crystal & space group & case & method & remark & result & lab value \\
\hline
sodium samarium selenide (NaSmSe$_{2}$) & R$\bar{3}$m & - & r2SCAN+rVV10 & - & modulus of rigidity 28 GPa; E 69 GPa & - \\
Sc$_{3}$SbTe$_{3}$ & P2$_{1}$/m & - & r2SCAN+rVV10 & - & modulus of rigidity 29 GPa; E 72 GPa & - \\
CrB-type YGe & Cmcm & - & r2SCAN+rVV10 & - & crystal elongation from the Wulff construction 1.05; flatness of the crystal's equilibrium form 1.1; area fraction of the dominant facet family in the Wulff shape 60 %; Wulff-averaged surface energy 1.229 J/m²; energy of formation of a 5 nm nanocrystal -0.776 eV per atom & - \\
platinum zinc phosphide (Pt$_{5}$ZnP) & P4/mmm & - & r2SCAN & - & calculated density 16.96 g/cm3; formation energy with respect to competing phases -44 meV atom⁻¹; cohesive energy 5.20 eV per atom; electronic density of states at the Fermi level N(E$_{F}$) 0.40 per eV per atom & - \\
hafnium carbide (Hf$_{8}$C$_{5}$) & R$\bar{3}$m & (01$\bar{1}$2) facet & r2SCAN & - & r²SCAN adsorption energy E$_{ads}$ of molecularly adsorbed CH$_{4}$ -0.12 eV & - \\
Zn$_{3}$Te$_{2}$Se & Imm2 & - & r2SCAN+rVV10 & - & modulus of rigidity 27 GPa; E 69 GPa & - \\
A15 Nb$_{3}$Sn & - & - & r2SCAN & the magnetic order is undecided & net magnetic moment μ 0.13 μ_B/atom & - \\
BaPd$_{3}$Sn intermetallic & I4mm & - & r2SCAN+rVV10 & - & modulus of rigidity 19 GPa; E 52 GPa & - \\
γ-Nb4N3 & I4/mmm & - & r2SCAN & - & calculated density 8.25 g/cm3; formation energy with respect to competing phases 80 meV atom⁻¹; cohesive energy 6.86 eV per atom; electronic density of states at the Fermi level N(E$_{F}$) 0.35 per eV per atom & NbN0.75 (alloy, tetragonal, I4/mmm): density = 8.32 g/cm³ (300 K, 42.9 at.% N) \\
LiBaPb$_{11}$ intermetallic & C2/m & nonmagnetic calculation & r2SCAN+rVV10 & - & calculated density 9.95 g/cm3; cohesive energy 3.09 eV per atom; electronic density of states at the Fermi level N(E$_{F}$) 0.327 per eV per atom & - \\
yttrium indium selenide (YInSe$_{2}$) & R$\bar{3}$m & neutral missing indium atom & r2SCAN & - & net moment change per monovacancy (ΔM$_{vac}$) 0.00 μB & - \\
cerium iridium boride (CeIr$_{2}$B) & P6$_{2}$22 & - & r2SCAN & - & atomic volume 16.2 Å3/atom & - \\